Simulation summary

1. Ag2In2STe3 (space group C2), at 3 GPa: DFT (LDA) (remark: doubtful: the gap is so narrow that the bands may be crossed or inverted) computed band gap 0.12 eV
2. magnesium mercury zinc selenide (Mg<sub>2</sub>Hg<sub>3</sub>Zn<sub>2</sub>Se<sub>7</sub>) (space group R3m): DFT (r2SCAN) computed minimum vertical band gap 0.412 eV
3. C<sub>6</sub>H<sub>2</sub>Cl<sub>4</sub> (space group P2<sub>1</sub>/c): HSE06+BSE binding energy E<sub>bind</sub> of the lowest momentum-direct exciton 1.572 eV, BSE refractive index at 589 nm 1.992
4. Hf<sub>6</sub>Si<sub>2</sub>BC (space group C2/m): DFT-PBEsol atomic volume 16.6 Å³/atom